compound	symmetry	case	theory	remark	electron affinity [eV]	experimental value
ordered Sc0.5In0.5N	#166	(11-20) face, 6.5-Å-thick slab	DFT (PBEsol)	-	3.97	-
GaAl3PAs3	Cm	(010) surface, 6.0 Å film	HSE06@PBE	-	4.77	-
titanium dioxide(B)	-	(1 1 0) face, 3.6-Å-thick slab	DFT (PBE)	-	4.15	TiO2 (phase not stated): electron affinity = 4.8 eV (single crystal, (110) face, derived from measured work function minus bulk Fermi level depth, UPS and conductivity)
germanium telluride	#72	two-dimensional structure, 2-layer-thick film	HSE06 hybrid DFT	doubtful: the step to a band edge, which was taken from another method's bands, may not hold here	4.48	GeTe (R3m): electron affinity = 4.2 eV (2e+20 carriers per cm³, from Al-Al2O3-GeTe junction, tunnelling)
GeSiO4	Pmn21	(100) surface, 4.2 Å film	HSE06@PBE	-	6.49	-
cotunnite-type barium chloride	-	(0 0 1) face, 4.7-Å-thick slab	PBE0@PBE	-	1.35	-
3C-aluminum nitride	-	(1 1 0) face, 4.7-Å-thick slab	DFT (PBE)	-	3.58	AlN (phase not stated): electron affinity = 1.9 eV (clean surface, approximate)
ilmenite-type ZnTiO3	R-3	(0001) surface, 18.4 Å film	HSEsol	-	2.64	-
tetradymite-type Bi2Te2Se	#166	two-dimensional structure, 1L	r2SCAN meta-GGA	-	4.48	-
ordered Mg0.5Cd0.5Se	#31	(1 0 0) face, 8.5-Å-thick slab	HSE06@PBE	-	3.75	-
SnHfS4	-	(110)-oriented slab, ~8 Å slab cut parallel to {100} of the cubic parent structure, with O occupying the outermost S sites	DFT (PBEsol)	-	5.12	-
MoW2S3Se3	#8	two-dimensional structure, 2-layer-thick film	optB86b-vdW	doubtful	3.81	-
HgSbSe2S	-	two-dimensional structure	DFT (PBEsol)	doubtful	4.85	-
c-silicon	-	(1 1 1) face, slab thickness 6.3 Å, H-passivated	SCAN	-	3.43	-
hübnerite (manganese tungstate)	-	(0 0 1) face, 10.0-Å-thick slab	DFT (PBEsol)	-	4.45	-
ordered PbS0.5Te0.5	#166	(11-20) face, 8.9-Å-thick slab	DFT-LDA	-	3.68	-
ordered Sc0.8In0.2N	#139	(1 1 0) face, 9.1-Å-thick slab	HSE03	-	2.45	-
ordered WS1.5Se0.5	#31	two-dimensional structure, 1L	PBE+D3(BJ)	doubtful	3.90	-
Bi4Sb2S9	-	two-dimensional structure	vdW-DF-C09	-	5.35	-
Al4GeO8	#12	(0 0 1) face, 7.6-Å-thick slab	PBE0@PBE	-	3.94	-
Al2GaP3	#156	(11-20) face, 7.7-Å-thick slab	revPBE	-	4.11	-
HfSiO4	F-43m	(110) surface, 11.7 Å film	RPBE	-	4.70	-
α-rubidium tetrafluoroaluminate	#127	(1 0 0) face, 10.4-Å-thick slab	HSE06 hybrid DFT	-	1.12	-
Ag2S	Cmcm	(100) surface, 4.6 Å film	r2SCAN meta-GGA	-	3.31	Ag2S (P21/c): electron affinity = 3.66 eV
monoclinic GaAlO3	C2/m	(100) surface, 11.7 Å film	DFT (PBE)	-	3.71	-
AlGaIn3As5	#160	(11-20) face, 4.2-Å-thick slab	DFT (PBE)	-	3.41	-
rutile germanium dioxide	#136	(1 0 1) face, 7.3-Å-thick slab	DFT-LDA	-	5.60	-
Sn5S7Se3	-	sheet	HSE03	doubtful	5.08	-
ordered AlP0.2As0.8	#160	(11-20) face, 8.0-Å-thick slab	HSE03	-	4.09	-
Sc4AlN5	Immm	(010) surface, 8.9 Å film	HSEsol	-	2.85	-
AuLi3S2	#72	(0 1 0) face, 11.2-Å-thick slab	DFT (PBEsol)	-	2.11	-
Al2Ga2InSb5	#160	(11-20) face, 6.7-Å-thick slab	PBE+D3	-	4.43	-